Computed values

the reaction IrCp(CO)2* → IrCp(CO)* + CO* on Ir(211) precovered with 7.7 CO per nm², 1.82 nm² cell by rev-vdW-DF2 → stretched Ir-C bond length in the TS geometry (bond breaking) 2.42 Å, imaginary frequency of the transition state (magnitude, rigid slab) 137 cm-1, Q_ads^TS (Bader, net) -0.10 e, ZPE correction to the forward barrier -0.02 eV